At the r2SCAN+SOC level, Cu substituting for Au (site 1 of 4) in Au4In3Sn3 [P3m1] (1 in 12) shows an electronic density of states near the Fermi level (within about 0.4 eV) of 0.343 states/eV per atom.
At the HSEsol level, a neutral Al antisite on the As site (next to 6 In) in ordered In0.75Al0.25As [R-3m] (32-atom cell) shows an electronic density of states near the Fermi level (within about 0.4 eV) of 0.342 states/eV per atom.
According to r2SCAN+SOC, Sc4Au3Ge [R-3m] (remark: doubtful: the average over energy may be far from the value at the Fermi level itself, and can even change the other way) has an electronic density of states near the Fermi level (within about 0.4 eV) of 0.665 states/eV per atom.
According to r2SCAN meta-GGA, neutral O at an interstitial site in Ti6IrGe2 [P-62m] (27-atom cell) has an electronic density of states near the Fermi level (within about 0.4 eV) of 0.853 states/eV per atom.
According to v2-sregTM, Zr2Ti2Fe2As3 [Amm2] has an electronic density of states near the Fermi level (within about 0.4 eV) of 0.873 states/eV per atom.
At the HSE06 hybrid DFT level, In at the Al position (next to 6 Al, 2 Cu, 4 Ni and 2 Pt) in PtNi2Cu3Al6 [I4mm] (16.7% In) shows an electronic density of states near the Fermi level (within about 0.4 eV) of 0.210 states/eV per atom.
According to DFT (PBEsol), a neutral F interstitial in rock-salt InN [Fm-3m] (32-atom cell) has an electronic density of states near the Fermi level (within about 0.4 eV) of 0.246 states/eV per atom.
At the HSE06 hybrid DFT level, Ta2NbCN2 [Cm] shows an electronic density of states near the Fermi level (within about 0.4 eV) of 0.343 states/eV per atom.
According to DFT (PBEsol), ordered LaTe0.5Se0.25S0.25 [P2/m] (remark: doubtful: the average over energy may be far from the value at the Fermi level itself, and can even change the other way) has an electronic density of states near the Fermi level (within about 0.4 eV) of 0.538 states/eV per atom.
At the HSE06 hybrid DFT level, Ba2AgB2S6 [C2/m] shows an electronic density of states near the Fermi level (within about 0.4 eV) of 0.076 states/eV per atom.
According to DFT (PBEsol), a neutral missing Al atom (site 1 of 2) in ordered CoGa0.25Al0.75 [Pmmm] (32-atom cell) has an electronic density of states near the Fermi level (within about 0.4 eV) of 0.444 states/eV per atom.
According to SCAN+rVV10, Pb at the In position (site 1 of 2) in Sc12In3Sn [P4/mmm] (1 in 6) (remark: doubtful: the average over energy may be far from the value at the Fermi level itself, and can even change the other way) has an electronic density of states near the Fermi level (within about 0.4 eV) of 1.489 states/eV per atom.
At the optPBE-vdW level, Pt at the Co position (6-fold site) in Nb3Mn2Co7 [C2/m] (1 in 21) shows an electronic density of states near the Fermi level (within about 0.4 eV) of 1.432 states/eV per atom, a near-EF spin polarization of -3.60 %, a total spin moment per cell of 12.5 μ_B and a maximum local spin moment of 2.174 μ_B.
At the HSE06 hybrid DFT level, In6GaBi [P4/mmm] shows an electronic density of states near the Fermi level (within about 0.4 eV) of 0.406 states/eV per atom.
At the r2SCAN meta-GGA level, TiZr2Ga2 [P4/mbm] shows an electronic density of states near the Fermi level (within about 0.4 eV) of 0.586 states/eV per atom, a near-EF spin polarization of 7.86 %, a G_VRH of 80.49 GPa, an isotropic Young's modulus in the Voigt–Reuss–Hill (VRH) scheme of 197.4 GPa, a single-crystal elastic constant C11 of 210.9 GPa and a single-crystal elastic constant C12 of 65.14 GPa.
According to r2SCAN meta-GGA, MoInO4 [P21/c] has an electronic density of states near the Fermi level (within about 0.4 eV) of 0.248 states/eV per atom, a near-EF spin polarization of 79.79 % and a maximum local spin moment of 0.863 μ_B.
At the r2SCAN meta-GGA level, neutral H at an interstitial site in MgAg14Al [Amm2] (32-atom cell) shows an electronic density of states near the Fermi level (within about 0.4 eV) of 0.278 states/eV per atom.
According to r2SCAN meta-GGA, Ba2Pt4Ga3Sb [C222] has an electronic density of states near the Fermi level (within about 0.4 eV) of 0.388 states/eV per atom.
At the DFT (PBEsol) level, Ni substituting for Fe in ScCoFeGe2 [I-4m2] (1 in 5) shows an electronic density of states near the Fermi level (within about 0.4 eV) of 0.740 states/eV per atom.
At the DFT-LDA level, Mg3Rh2NiIn3 [P-62m] shows an electronic density of states near the Fermi level (within about 0.4 eV) of 0.465 states/eV per atom.
According to MS-B86bl, Pt substituting for Ag in LaYAg2 [Fm-3m] (1 in 16) has an electronic density of states near the Fermi level (within about 0.4 eV) of 0.816 states/eV per atom.
At the r2SCAN+SOC level, a neutral Ta vacancy (8-fold site) in Ta4Ru5Zn [P4/mmm] (40-atom cell) shows an electronic density of states near the Fermi level (within about 0.4 eV) of 0.544 states/eV per atom.
At the rev-vdW-DF2 level, a neutral missing Zr atom (site 1 of 3) in Zr3NbAl12 [P4mm] (64-atom cell) shows an electronic density of states near the Fermi level (within about 0.4 eV) of 0.301 states/eV per atom.
At the r2SCAN+D3(BJ) level, Y2Rh3Si [R-3m] shows an electronic density of states near the Fermi level (within about 0.4 eV) of 0.475 states/eV per atom.